Simulation summary

Within DFT-r2SCAN, Bi on Si's site next to C on Si's site in diamond cubic Si [Fd-3m] (charge 0, C3v symmetry) is found to have a mean C–Si distance over 3 neighbors of the defect C atom in a 64-site cell with one k-point of 1.944 Å and a total spin moment m_spin of 1 μB.